Calculated properties

ScTiIrNi (F-43m), (110) surface, 8.8 Å film
functional: PBEsol
calculated band gap: 0.0 eV

Se4 Sn1 Zn3 (I-42m, No. 121)
functional: HSE06
calculated band gap: 1.2 eV

Mn2 Se4 Ti1 (Cm, No. 8)
functional: PBEsol
calculated band gap: 0.0 eV

Sc3Rh2 (P-3m1), (0001) surface, 5.5 Å film
functional: HSE06
calculated band gap: 0.0 eV

Ba2 Sn1 Zn1 (110) (Fm-3m, No. 225), 11.6 Å thin film
functional: r2SCAN
calculated band gap: 0.0 eV

RbTlO (C2/m), (010) surface, 11.0 Å film
functional: PBEsol
calculated band gap: 1.2 eV

Ga4 Rh1 Sc5 (101) (P4/mmm, No. 123), 12.9 Å thin film
functional: HSE12
calculated band gap: 0.0 eV

Pd5 V1 (100) (Cmmm, No. 65), 5.8 Å thin film
functional: r2SCAN
calculated band gap: 0.0 eV

Pd2NiAu3Sn6 (C2/m), (100) surface, 10.8 Å film
functional: PBEsol
calculated band gap: 0.0 eV

Ge3 N8 Sn3 (Imm2, No. 44)
functional: DD-PBE0
calculated band gap: 1.7 eV

Ge1 S4 Sc5, film with its surfaces parallel to the (110) planes, ~12 Å thick ({210} of the parent cubic lattice)
functional: HSE06
calculated band gap: 0.0 eV

F1 Lu1 O3 Se1 (P21/m, No. 11)
functional: r²SCAN+D4
calculated band gap: 4.5 eV